Calculated properties

180-degree domain wall lying in (010) in ferroelectric Pca21 ZrO$_{2}$, -2% biaxial strain orthogonal to the polarization axis, tetragonal pattern maintained and polar layers in register
functional: r2SCAN+rVV10
mean Zr bond length in the bulk-like region of a domain: 2.143 Å
avg. Zr bond length, DW region: 2.218 Å
average bond distance around Zr in the transition state of domain-wall migration: 2.219 Å